Computed values

| formula | space group | method | result |
|---|---|---|---|
| Rb2ZnSeS | #11 | r2SCAN+rVV10 | calculated band gap 1.6 eV |
| TlPuSe4 | #125 | r2SCAN+rVV10 | electrons per atom (filled shells, Tl 6s) 1.9; band centre from the valence band top (filled shells, Tl 6s) -4.92 eV; electrons per atom (filled shells, Tl 6p) 0.9; electrons per atom (filled shells, Pu 6d) 2.2; electrons per atom (filled shells, Pu 5f) 5.3; band centre from the valence band top (filled shells, Pu 5f) -1.01 eV |
| BaZrF6 | #166 | r2SCAN shifted to the HSE06 gap | refractive index at 589 nm (across c) 1.53; refractive index at 589 nm (along c) 1.56 |
| Ca2Sn3 | #64 | r²SCAN | interband ε2 (0.5 eV) 48; interband ε2 (0.75 eV) 32; interband ε2 (1 eV) 23; interband ε2 (1.25 eV) 17; interband ε2 (1.5 eV) 17; interband ε2 (2 eV) 15 |
| Fe2TiSn | #123 | r²SCAN | mean Bader basin volume (Fe) 14.9 Å³; mean Bader basin volume (Ti) 10.7 Å³; mean Bader basin volume (Sn) 21.0 Å³ |
| CaLaMg | #107 | r²SCAN | width of hyperbolic range 0.00 eV; mean interband ε2 from 800 to 2500 nm 45 |
| MgZr4(PO4)6 | Pc | r2SCAN shifted to the HSE06 gap | refractive index at long wavelengths 1.66; electronic permittivity 2.77; refractive index at 589 nm 1.68; birefringence at long wavelengths 0.013; birefringence at 589 nm 0.014; Abbe number 49 |
| Rb4CePm3S8 | #166 | r2SCAN+rVV10 | site moments without the 4f moments of Pm (Ce) 0.99 μB |